Computed values

rev-vdW-DF2 gives cyclo[C(CO)CHCHCHCH]* on Rh(100) (remark: this method missed its lab check on binding energies) an adsorption free energy in the harmonic approximation at 200 °C and 10 Pa of -2.53 eV, an adsorption free energy in the harmonic approximation at 300 °C and 10 Pa of -2.24 eV and an adsorption free energy in the harmonic approximation at 400 °C and 10 Pa of -1.95 eV.
r²SCAN+rVV10 predicts that an O atom (bonded to H and C, and to In of the surface; donating an H bond to O) of intact adsorbed hexafluoroacetylacetone (enol) on bare bixbyite In2O3(111) (coverage 0.56 per nm²) has an O-H bond distance of 1.03 angstrom, an O-C bond distance of 1.45 angstrom, an O–In bond length to the surface of 2.22 angstrom, a H···O distance of the donated hydrogen bond of 1.52 angstrom and a Δz above the uppermost heavy atom of the adsorbate-free surface of 1.0 angstrom.
r2SCAN predicts that an O atom (bonded to 1 In and 2 Ga; 3.42 Å from the defect) at an O vacancy (charge +2; the missing O was bonded to 1 In, 1 Ga and 2 Zn; nearest metals Zn at 1.9 Å, Ga at 2.2 Å, In at 2.6 Å, Zn at 2.7 Å and Zn at 3.0 Å) in amorphous InGaZnO4 of low density (4.75 g/cm³) (remark: not checked against measurements; a learned potential made the glass; includes a lasting rearrangement of the glass; without the cell's charged background, about 0.2 eV higher per unit of positive charge; with the core hole its sign may differ) has an initial-state ΔBE(O 1s) vs. the O mean in the defect-free film of 0.16 eV and an initial-state contribution to the O 1s binding energy shift, referenced to the same atom with no defect present of -0.21 eV.
rev-vdW-DF2 gives Al(CH3)Cl adsorbed on Al-terminated Al3Ta(110) precovered with 9.3 C per nm² (1.4 nm² cell) (remark: this method missed its lab check on clean surfaces; the surface itself rearranges; the layer rearranges into a higher form than its reference, and a lower one may exist; an adsorbed state may be short-lived; the layer has a lower arrangement that the search missed; the search may have missed a lower arrangement of the layer; may include a further rebuilding of the surface) a formation energy relative to Al(s), CH4(g), HCl(g) and H2(g) of -2.38 eV.
r2SCAN gives a near-interface As dangling bond in Al2O3/In0.5Ga0.5As(110) with two As-Ga back bonds and one As-In back bond (1.1 Å into the In0.5Ga0.5As from interface 2, the lower (110) face of In0.5Ga0.5As against Al2O3, total charge 0, reaction: As-H → bare As + H in a nearby bond) (remark: one path at one site in one model; the products have a lower arrangement; not checked against measurements) a reverse barrier of 0.41 eV and a ΔE_rxn of 0.43 eV.
r²SCAN on r²SCAN+rVV10 geometries predicts that an N atom (in Cl2H3N2Si; bonded to H, N and Si) of the adsorbed product of the step N-SiCl3* + N2H4 → N-SiCl2(NHNH2)* + HCl (earlier: SiCl4 binds at N-H and loses Cl as HCl) on NH2- and NH-covered beta-phase Si3N4(0001) (6.0 and 6.0 per nm², respectively) (coverage 0.67 per nm²) (remark: the product may have lower forms) has a ground-state partial charge on N from Bader analysis of -1.20 e, a final-state partial charge on N from Bader analysis, including the charge of the core hole of -1.07 e and an adsorbate's uptake of Bader electrons in response to core ionisation (overstates the charge transfer) of 0.13.
r2SCAN gives Ir at a substitutional site in Si (silicon) (net spin 0 μB at charge +1 and 1 μB at charge 0) a mass-weighted atomic displacement between the relaxed +1 and 0 charge states of 2.00 amu^½ Å and a largest atom displacement on changing charge state, +1/0 of 0.11 angstrom.
LAK on r²SCAN geometries predicts that a Ga atom (bonded to 5 O; 3.19 Å from the defect) at an O vacancy with one H 2.4 Å away (charge -1; as H on metal; the missing O was bonded to 3 Ga; the metals nearest to the vacant site are Ga at 1.5 Å, Ga at 1.7 Å, Ga at 2.1 Å, Ga at 3.1 Å and Zn at 3.4 Å) in non-crystalline Ga-Zn oxide of metal composition Ga:Zn = 5:1 (remark: such values missed their lab check; a learned potential made the glass; metals trap two of the electrons) has a quadrupole interaction constant C_Q of the ⁷¹Ga nucleus of -14.5 MHz.
ωB97M-V/SMD//B3LYP-D4 predicts that Ge–Ge bond scission by HF2⁻ in water for the germanium model cluster Ge(GeH3)(OH)2–GeH3 (no further explicit waters, etchant at 1 mol/L, associative path) (remark: this method missed its lab check; the vibrations don't confirm a saddle; with so few waters the separated reactants lie too high, so the etchant seems too reactive) has a Gibbs free energy ΔG at 25 °C of the second transition state, in which the Ge–Ge bond breaks, referenced to infinitely separated reactants of 96.2 kJ/mol.
rev-vdW-DF2 gives Mo in place of one Ti atom 1.0 Å below the Si-terminated C49-TiSi2(021) surface (axes a < c < b) (remark: this method missed its lab check on pure metals; the real surface would probably be partly covered by its own adatoms) an energy to replace one titanium atom with molybdenum using the elemental solids as reservoirs of 0.71 eV and an impurity segregation energy, E(this site) − E(same site type 4.5 Å deep) of -0.33 eV.
rev-vdW-DF2 predicts that SiH2Cl2(ads) → SiH2Cl(ads) + Cl(ads) over Si-precovered (14.4 per nm²) Ru/Si-terminated RuSi(110) of the CsCl type (0.97 nm² cell) (remark: this method missed its lab check on clean surfaces' barriers; it binds differently on the clean surface) has an ETS(covered) − ETS(clean), both relative to the gas phase of 1.29 eV.
HSE06 gives As on In's site near the interface of HfO2 on In-terminated InAs(001) (6.7 Å into the InAs from interface 2, the lower cation-terminated (001) face of InAs against HfO2, at a site bonded to 4 As) (remark: one site in one model; one charge is only metastable; this method missed its lab check) an ET,vert(+1→0) − EV(InAs) of 0.73 eV, a reorganization energy in the final charge state, q = +1 → 0 of 0.16 eV, an ET,vert(0→+1) − EV(InAs) of 0.40 eV, a reorganization energy in the final charge state, q = 0 → +1 of 0.17 eV and a ΔQ between the relaxed geometries of charge states +1 and 0 of 2.6 amu^½ Å.